First-principles data

Calculations on BaH4Pd (Cmcm) with r²SCAN yield a mean Bader charge (Ba) of 1.44 e, a mean Bader charge (Pd) of 0.01 e and a mean Bader charge (H) of -0.36 e.
With r²SCAN shifted to the HSE06 gap, we obtain for S3TiV (R-3) a refractive index at long wavelengths of 4.18, an electronic permittivity of 17.5, a refractive index at 589 nm of 2.99, a birefringence at long wavelengths of 0.131, a birefringence at 589 nm of 0.659 and an onset of direct absorption at 1 per μm of 1.15 eV.
Calculations on CeSSe (Immm) with r²SCAN yield an energy above hull of 0.0 meV/atom, a cohesive energy of 5.17 eV/atom and a density of 5.52 g/cm³.
Calculations on GaNi15Si4 (P4/mmm) with r²SCAN yield a plasma frequency of 1.91 eV, a rms Fermi velocity of 1.66 ×10⁵ m/s, a resistivity times mean free path of 27.2 ×10⁻¹⁶ Ω m², a lowest plasma frequency of 1.74 eV, a highest plasma frequency of 1.99 eV and a resistivity times mean free path along best axis of 23.7 ×10⁻¹⁶ Ω m².
Calculations on C2N4OY2 (C2/c) with r²SCAN yield a gap slope with pressure of -0.5 meV/GPa, a calculated gap slope with log volume of 0.06 eV, a calculated least direct gap slope with log volume of -0.35 eV and a hydrostatic bulk modulus of 120 GPa.
With r²SCAN+U+rVV10, we obtain for CdCl5CoTl (C2/c) a volume of 27 Å³ per atom.
With r²SCAN+rVV10, we obtain for C17H13ClN2O (P-1) a nearest neighbours (H–O) of 0.99 Å, a nearest neighbours (H–N) of 1.01 Å, a nearest neighbours (C–H) of 1.08 Å, a nearest neighbours (C–N) of 1.29 Å, a nearest neighbours (C–C) of 1.37 Å and a nearest neighbours (C–Cl) of 1.74 Å.
With r²SCAN, we obtain for ordered Hf0.5Zr0.5Nb7 (Cmmm) a unscreened plasma energy of free electrons of 6.30 eV, a least unscreened plasma energy over polarisations of 5.59 eV, a lowest plasmon of 10.37 eV, a plasmonic quality −ε1/ε2 at 633 nm of 0.39, a sunlight absorbed by an opaque piece of 30 % and a daylight through a 10 nm film of 26 %.
Calculations on CdO6Pt3 (Cmmm) with r²SCAN with spin–orbit coupling yield a valence spin splitting of 0.00 meV, a valence spin splitting coefficient α of 0.00 eV Å, a conduction spin splitting of 0.00 meV and a conduction spin splitting coefficient α of 0.00 eV Å.
Calculations on TaPt12Sn3 (P4/mmm) with r²SCAN yield a mean Bader basin volume (Ta) of 11.5 Å³, a mean Bader basin volume (Pt) of 17.2 Å³ and a mean Bader basin volume (Sn) of 13.8 Å³.
With r²SCAN, we obtain for TiCuGaAl (Pmmm) a nearest neighbours (Cu–Al) of 2.69 Å and a nearest neighbours (Ti–Ga) of 2.69 Å.
With r²SCAN, we obtain for AuCMn2 (R-3m) a volume of 12 Å³ per atom.